DFT results

r2SCAN meta-GGA run on Hf [P6_3/mmc], Ta diffusion via vacancies, substitutional on the Hf site, paired with V_Hf finished: magnetic moment of the tantalum atom in the minimum-energy configuration = 0 μ_B, defect relaxation volume in the ground state = -12.9 Å^3, nearest tantalum-hafnium separation in the lowest-energy state = 3.07 Å